Computed values

* single adatom of Co on Cu(100) with one quarter of its top-layer sites taken by W: PBEsol (remark: the same calculation in r2SCAN+rVV10 missed its lab check on metal adatoms; a lower site may have been missed; the adatom is metastable, as it's lower once it enters or rearranges the surface; the adatom is partly embedded, or the surface buckles under it; the added element's arrangement is assumed) E_ads (vs. isolated atom, negative = bound) -5.716 eV
* single Sn adatom on clean tetragonal W2N(001) (β-Mo2N structure): rev-vdW-DF2 (remark: the same calculation in r2SCAN+rVV10 missed its lab check on metal adatoms; the surface is metastable, as it has a lower form) E_ads (vs. isolated atom, negative = bound) -4.650 eV
* B monomer on the bare WC(0001) surface with W termination: rev-vdW-DF2 (remark: not checked against measurements) E_ads (vs. isolated atom, negative = bound) -5.291 eV
* Mn/RuAl(110) (single adatom, bare surface): r²SCAN+rVV10 (remark: this method missed its lab check on metal adatoms; the program warned about an electronic state; the slab's magnetism may be an artefact) E_ads (vs. isolated atom, negative = bound) -3.493 eV
* isolated titanium adatom on the (0001) surface of ruthenium subjected to 1.5% tensile biaxial strain: r²SCAN+rVV10 (remark: this method missed its lab check on metal adatoms) E_ads (vs. isolated atom, negative = bound) -5.954 eV
* single W atom adsorbed on monolayer 1T-HfSe2: HSE06+D3(BJ)//r²SCAN+rVV10 (remark: the same calculation in r2SCAN+rVV10 missed its lab check on metal adatoms) E_ads (vs. isolated atom, negative = bound) -4.235 eV
* a single Ag adatom on Si(111), with one F on each top Si atom: rev-vdW-DF2 (remark: the same calculation in r2SCAN+rVV10 missed its lab check on metal adatoms; an idealized termination) E_ads (vs. isolated atom, negative = bound) -0.484 eV
* a single Al adatom on Rh(111) under 1.5% of biaxial compression: PBEsol (remark: the same calculation in r2SCAN+rVV10 missed its lab check on metal adatoms) E_ads (vs. isolated atom, negative = bound) -4.647 eV
* Pt/ZrN(100) (single adatom, bare surface): r²SCAN+rVV10 (remark: this method missed its lab check on metal adatoms; the program warned about an electronic state) E_ads (vs. isolated atom, negative = bound) -5.269 eV
* lone In ad-atom on Ta(100): r²SCAN+rVV10 (remark: this method missed its lab check on metal adatoms) E_ads (vs. isolated atom, negative = bound) -3.503 eV
* Ga/InP(110) (single adatom, bare surface): PBEsol (remark: the same calculation in r2SCAN+rVV10 missed its lab check on metal adatoms) E_ads (vs. isolated atom, negative = bound) -2.262 eV
* lone In ad-atom on Al(110): PBEsol (remark: the same calculation in r2SCAN+rVV10 missed its lab check on metal adatoms) E_ads (vs. isolated atom, negative = bound) -3.159 eV
* lone Pb ad-atom on W(100): PBEsol (remark: the same calculation in r2SCAN+rVV10 missed its lab check on metal adatoms) E_ads (vs. isolated atom, negative = bound) -4.884 eV
* single O atom adsorbed on monolayer 1T-PtS2: PBEsol (remark: not checked against measurements) E_ads (vs. isolated atom, negative = bound) -4.435 eV
* isolated Mo atom on a WSe2 monolayer under 1.5% in-plane biaxial tensile strain: HSE06+D3(BJ)//r²SCAN+rVV10 (remark: the same calculation in r2SCAN+rVV10 missed its lab check on metal adatoms) E_ads (vs. isolated atom, negative = bound) -1.026 eV
* lone Na ad-atom on Mo(100): RPBE (remark: the same calculation in r2SCAN+rVV10 missed its lab check on metal adatoms) E_ads (vs. isolated atom, negative = bound) -1.675 eV